[sX-LDA] Cs2K2ZnSb2 [R-3m], neutral Sb-on-Zn antisite, 28-atom cell: computed widest band gap in the vicinity of the Fermi level = 0.560 eV, computed HOMO-LUMO gap = 0.560 eV, net spin magnetic moment per cell = 1 Bohr magnetons, largest atomic spin magnetic moment = 0.269 Bohr magnetons
[HSE] YScN2 [No. 25], neutral Sc(Y) (site 3 of 4), 32-atom cell: computed widest band gap in the vicinity of the Fermi level = 1.052 eV, computed HOMO-LUMO gap = 1.052 eV